Calculated properties

[r²SCAN] V2AlN (space group P6_3/mmc, no. 194): states at the Fermi level = 0.50 per eV per atom
[r²SCAN] Sc2ZnAl2 (space group P4/mbm, no. 127): states at the Fermi level = 0.38 per eV per atom
[r²SCAN] SrCaAg2 (space group Amm2): states at the Fermi level = 0.62 per eV per atom
[r²SCAN] La2AuZn2 (space group C2/m, no. 12): states at the Fermi level = 0.70 per eV per atom
[r²SCAN] Y6C2SeS3 (space group C2/m, no. 12): states at the Fermi level = 0.27 per eV per atom
[r²SCAN] Y2ZnAl3 (space group P6_3/mmc, no. 194): states at the Fermi level = 0.72 per eV per atom
[r²SCAN] AgSnGeS4 (space group Imma, no. 74): states at the Fermi level = 0.40 per eV per atom
[r²SCAN] CaLa3Ga2 (space group Pmc2_1, no. 26): states at the Fermi level = 0.74 per eV per atom
[r²SCAN] YMg4Pt15 (space group P4/mmm, no. 123): states at the Fermi level = 0.91 per eV per atom
[r2SCAN+rVV10] In3SbTe2 (space group Immm): states at the Fermi level = 0.27 per eV per atom
[r²SCAN] CuNiGeS4 (space group Imma, no. 74): states at the Fermi level = 0.26 per eV per atom
[r²SCAN] Sr2TaIr4Ge3 (space group P-4m2, no. 115): states at the Fermi level = 0.54 per eV per atom
[r²SCAN] Ni6Ga3Al (space group P21/m): states at the Fermi level = 0.58 per eV per atom
[r²SCAN] Ca3Mg2In (space group Cmmm): states at the Fermi level = 0.60 per eV per atom
[r²SCAN] Ba2Ag3AlSn4 (space group P-4m2): states at the Fermi level = 0.41 per eV per atom
[r²SCAN] BiTi8O7 (space group Cmmm, no. 65): states at the Fermi level = 0.44 per eV per atom